{"formula": "Hf2CSe", "sg": "P63/mmc", "xc": "DFT (PBEsol)", "volume [Å3/atom]": 15.4}
{"formula": "Ti2IrCo2NiAl2", "sg": "P-4m2", "xc": "DFT (PBEsol)", "magnetic moment per atom [μ_B/atom]": 0.10}
{"formula": "monoclinic Ba3LaO4(010) surface", "sg": "C2/m, monoclinic", "case": "film 7.5 angstroms in thickness", "xc": "r2SCAN+D3(BJ)-ATM", "workfunction [eV]": 2.81}
{"formula": "hexagonal Laves phase MgIr2", "xc": "HISS", "theoretical band gap E_g [eV]": 0.00}
{"formula": "monoclinic Ag2CdGeSeTe3", "sg": "Cm, monoclinic", "xc": "HSE06 hybrid DFT", "theoretical direct band gap [eV]": 0.574}
{"formula": "tetragonal La2Ga2Sn", "sg": "P4/mbm, tetragonal", "case": "aluminum substitutional on tin, substituted fraction x = 1/6", "xc": "PET-OMat-S (machine-learned potential)", "ΔE_sub [eV]": 0.69}
{"formula": "monoclinic In4P2AsSb", "sg": "Pm, monoclinic", "case": "neutral antimony on the indium site (site 7 of 8), vs. pure elements, 32 atoms/cell", "xc": "SevenNet-0 (machine-learned potential)", "E_f [eV]": 0.89}
{"formula": "α-K2ZnBr4", "sg": "P2_1/m, monoclinic", "case": "copper substitutional on zinc, x_Cu = 25%", "xc": "PBEsol+D3", "cell spin magnetic moment [μ_B]": 1, "maximum local spin moment [μ_B]": 0.425}
{"formula": "orthorhombic Sc3NiC4(100) surface", "sg": "Immm, orthorhombic", "case": "film 8.5 angstroms in thickness", "xc": "r2SCAN meta-GGA", "mean NN distance [Å]": 1.836, "film thickness (nucleus to nucleus) [Å]": 6.777, "shortest interatomic distance [Å]": 1.334}
{"formula": "trigonal Co2Ga3", "sg": "P-3m1, trigonal", "case": "mercury substitutional on gallium (11-fold site), x_Hg = 11.1%", "xc": "HSE06 hybrid DFT", "average DOS within approximately ±0.4 eV of the Fermi level [states/eV per atom]": 0.209, "spin polarisation near the Fermi level [%]": -3.70, "cell spin magnetic moment [μ_B]": 7.956, "maximum local spin moment [μ_B]": 1.732}
{"formula": "tetragonal Ag3Hg2In3Se8", "sg": "P-4, tetragonal", "xc": "HSE06 hybrid DFT", "effective mass of electrons [m₀]": 0.07}
{"formula": "hexagonal Ta4GaAlC2(11-20) surface", "sg": "P-6m2, hexagonal", "case": "film 4.6 angstroms in thickness", "xc": "DFT (PBEsol)", "average DOS within approximately ±0.2 eV of the Fermi level [states/eV per atom]": 0.396}
{"formula": "Ni5AuInCo", "sg": "Immm", "xc": "BEEF-vdW", "remark": "doubtful: it includes the strain energy of another functional's geometry", "mixing enthalpy with respect to I4/mmm Ni5AuIn2 and I4/mmm Ni5AuCo2 [meV/atom]": 49.43}
{"formula": "monoclinic Ti4CN3", "sg": "P2/c, monoclinic", "xc": "HSE06 hybrid DFT", "theoretical band gap E_g [eV]": 0.00}
{"formula": "Fe2Pt5Ni7", "sg": "P4/mmm", "xc": "TM", "average DOS within approximately ±0.4 eV of the Fermi level [states/eV per atom]": 1.126, "spin polarisation near the Fermi level [%]": -49.26, "maximum local spin moment [μ_B]": 2.838}
{"formula": "Bi3InSb2Te9", "case": "free-standing 2D crystal", "xc": "HSE06 hybrid DFT", "remark": "doubtful", "electron affinity χ [eV]": 4.40}
{"formula": "orthorhombic Ge7C", "sg": "Pmm2, orthorhombic", "xc": "HSE06 hybrid DFT", "ΔE_f [eV atom⁻¹]": 0.29}
{"formula": "tetragonal Hf4CuSi", "sg": "P4/mcc, tetragonal", "case": "neutral interstitial oxygen atom, vs. pure elements, 24 atoms/cell", "xc": "MACE-MPA-0 (machine-learned potential)", "E_f [eV]": -4.79}
{"formula": "rhombohedral LaSAt", "sg": "R-3m, rhombohedral", "case": "neutral astatine vacancy, vs. pure elements, 24 atoms/cell", "xc": "r2SCAN+D3(BJ)", "E_f [eV]": 3.63}
{"formula": "Ga3Al5P7As", "sg": "R3m", "case": "neutral Ga interstitial, 48-atom cell, from the pure elements", "xc": "DFT (PBEsol)", "E_f [eV]": 2.92}
{"formula": "orthorhombic Ti2NbP", "sg": "Cmcm, orthorhombic", "xc": "r2SCAN meta-GGA", "mass density [g/cm^3]": 5.859, "mean NN distance [Å]": 2.526, "length of lattice vector a [Å]": 3.435, "cell parameter along the b axis [Å]": 9.460, "c [Å]": 7.661, "average distance between Nb and its 15 nearest neighbours [Å]": 3.008}
{"formula": "MgScNi", "sg": "P4/mmm", "xc": "DFT-LDA", "remark": "doubtful: it includes the strain energy of another functional's geometry", "ΔE_f [eV atom⁻¹]": -0.20}
{"formula": "rhombohedral BaNiF6(11-20) surface", "sg": "R-3m, rhombohedral", "case": "film 7.3 angstroms in thickness", "xc": "HSE06 hybrid DFT", "mean NN distance [Å]": 1.887, "film thickness (nucleus to nucleus) [Å]": 6.199, "shortest interatomic distance [Å]": 1.743}
{"formula": "tetragonal CoPd3(100) surface", "sg": "I4/mmm, tetragonal", "case": "film 3.8 angstroms in thickness", "xc": "PBEsol+DMFT", "largest long-lived d-shell local moment in the paramagnetic state [μ_B]": 1.958, "largest instantaneous d-electron local moment [μ_B]": 2.062}